PBEsol+SOC predicts that a sheet of MnS6F2 (C2/m) (1 layer) (remark: not the ground state) has a maximum local spin moment of 4.476 μ_B and a maximum on-site orbital magnetic moment (absolute value) of 0.001 μ_B.
r²SCAN predicts that YFe2O4 (P2/m) has a maximum local spin moment of 3.674 μ_B.
SOGGA11 gives a substitutional Bi impurity at the Cu site (BiCu) in chalcopyrite CuBS2 (1 in 8) a maximum local spin moment of 0.000 μ_B.
HSE predicts that the monoclinic NiWO4 (010) surface (16.9 Å film) (remark: not the ground state) has a maximum local spin moment of 1.758 μ_B.
DSH gives a neutral H interstitial defect (H_i) in Ba1 O6 Se2 Sr1 (R-3) (30-atom cell) (remark: doubtful: differences from other cells or methods may come from unequal k-meshes, smearings or other settings) a maximum local spin moment of 0.182 μ_B.
r²SCAN gives the (100) surface of NaMn3O6 (C2/m) (9.4 Å film) a maximum local spin moment of 3.626 μ_B.
r²SCAN+rVV10 predicts that the Ni1 O6 V2 (010) surface (Amm2) (10.7 Å film) has a maximum local spin moment of 1.635 μ_B.
HSE predicts that the Ni8 Ru1 (110) surface (I4/mmm) (10.5 Å film) has a maximum local spin moment of 1.694 μ_B.